Calculated properties

Formula	Case	Functional	Remark	log10 of the uptake selectivity for Ru(0001) over SiOCH (ratio of rates) at 150 °C
pristine Ru(0001) against a methylated amorphous SiO2 model of SiOCH bearing 2.8 Si-CH3 and 1.4 OH groups per nm²	initial uptake of tricarbonyl(2,3-dimethylbutadiene)ruthenium after the inhibitor acetylacetone (enol) (100 Pa; a full layer wherever it stays), partial pressure of the precursor: 10 Pa	transition-state theory on r2SCAN+rVV10 (no better than guessing on published processes)	this method missed its lab check on sticking probabilities; first steps on ideal surfaces, not a film's selectivity; one patch of a glass that a learned potential made; the slab may have a lower form; this approach missed its lab check on selectivity; uptake on Ru(0001) may be too high; uptake on SiOCH may be too low	-5.8